Computed values

monoclinic Mg<sub>6</sub>Ga<sub>3</sub>Si<sub>2</sub>Ge (C2), -1.6% (001) biaxial strain | PBEsol+D3(BJ) | DOS within ~0.4 eV of E<sub>F</sub> 0.222 states/eV per atom
CdInGaTe4 (I-4) | TASK | electron effective mass m* 0.44 m0
CaCrMnP2 (I-4m2) | DFT-r2SCAN (remark: doubtful: it relaxed to a cell whose proportions differ from the given one's by over 8%) | net magnetic moment μ 0.88 μB per atom
cubic BaMgZn<sub>2</sub> (Fm-3m) | DFT-PBEsol | DOS within ~0.2 eV of E<sub>F</sub> 0.614 states/eV per atom | average band velocity magnitude at E<sub>F</sub> 4.119 10⁵ m/s | polycrystalline shear modulus in the Voigt-Reuss-Hill approximation 11.24 GPa | aggregate Young's modulus Y (VRH) 30.48 GPa | C11 55.12 GPa | C12 25.28 GPa
hexagonal HfAg<sub>5</sub> (P-62m) | r2SCAN+SOC | average volume per atom 17.7 Å³/atom
rhombohedral LiGeP (R3m) | DFT-PBEsol | C33 49.70 GPa | C44 14.02 GPa | ν<sub>H</sub> 0.247 | aggregate compressional wave velocity V<sub>P</sub> 4.873 km s⁻¹ | S-wave velocity of the polycrystalline material 2.825 km s⁻¹ | Debye temperature from elastic constants 353.3 K
Pb3CdS2Se2 (R3m) | DFT-HSE06 | average volume per atom 26.2 Å³/atom
Nb4Mo (I4/m), -1% biaxial strain in the (001) plane | DFT-HSE06 | average volume per atom 17.2 Å³/atom
SrAl2S2Se2 (Cccm) | HSE12s | S-wave velocity of the polycrystalline material 2.538 km s⁻¹ | Debye temperature from elastic constants 285.5 K
rhombohedral Zr<sub>2</sub>Pt<sub>2</sub>GeSn (R3m) | DFT-r2SCAN | relative permittivity ε<sub>r</sub> (electronic contribution, averaged over directions) 15.85 | zero-frequency electronic refractive index (directional average) 3.981
hexagonal Ti<sub>4</sub>RuAlN<sub>2</sub> (P-6m2) | DFT-PBEsol | DOS within ~0.2 eV of E<sub>F</sub> 0.576 states/eV per atom | polycrystalline shear modulus in the Voigt-Reuss-Hill approximation 69.34 GPa | aggregate Young's modulus Y (VRH) 186.3 GPa | C11 379.9 GPa | C12 107.7 GPa | C13 108.7 GPa
Zr2TaNb5S12 (P1) | WC (remark: doubtful: it includes the strain energy of another functional's geometry) | formation enthalpy -1.19 eV per atom
monoclinic Cs<sub>2</sub>SnGeF<sub>2</sub>Br<sub>4</sub> (Pm) | DFT (LDA) | electron effective mass m* 0.57 m0
SnGe9 (Cm) | MACE-MPA-0 (machine-learned potential) | average volume per atom 24.4 Å³/atom
trigonal ordered Sn<sub>0.6</sub>Ge<sub>0.4</sub>S<sub>2</sub> (P-3m1), -0.8% (0001) biaxial strain | rVV10 (remark: without LO-TO splitting) | highest Γ-point phonon frequency 354 1/cm
rhombohedral Cd<sub>6</sub>HgSe<sub>3</sub>Te<sub>4</sub> (R3m) | Stillinger-Weber (force field) | C44 20.42 GPa | ν<sub>H</sub> 0.293 | aggregate compressional wave velocity V<sub>P</sub> 3.523 km s⁻¹ | S-wave velocity of the polycrystalline material 1.906 km s⁻¹ | Debye temperature from elastic constants 201.2 K
cubic KNaCaSn (F-43m) | r2SCAN+D3(BJ) | calculated lowest direct bandgap 1.485 eV
tetragonal Sc<sub>2</sub>GaAlN<sub>4</sub> (P4/mmm), +2.4% (001) biaxial strain | DFT-HSE06 | calculated lowest direct bandgap 1.888 eV | strain-induced change in total energy 14.33 meV per atom | mean in-plane normal stress in the tension-positive convention 8.965 GPa
orthorhombic Ca<sub>4</sub>Zn<sub>3</sub>CdSi<sub>4</sub> (Imm2) | DFT-r2SCAN | average nearest-neighbor distance around Cd (CN = 3) 2.530 angstrom
rhombohedral CuCd<sub>2</sub>Zn<sub>3</sub>O<sub>6</sub> (R3) | PBEsol+SOC | highest spin moment of any atom 0.553 μ_B | maximum absolute m<sub>orb</sub> over all atomic sites 0.120 μ_B
tetragonal TiCu<sub>2</sub>Ga (P4/mmm) | SevenNet-l3i5 (machine-learned potential) | formation enthalpy -0.17 eV per atom
orthorhombic YPdZn (Cmcm) | PET-OMAD-S (machine-learned potential) | average volume per atom 18.9 Å³/atom
Nb4SiC2Sb (P-6m2) | DFT-r2SCAN | ρ(300 K) 40.2 μΩ-cm
monoclinic Ac<sub>4</sub>N<sub>2</sub>Se<sub>2</sub>O (Cm) | DFT-HSE06 (remark: doubtful) | directionally averaged hole effective mass (harmonic mean) 0.859 m0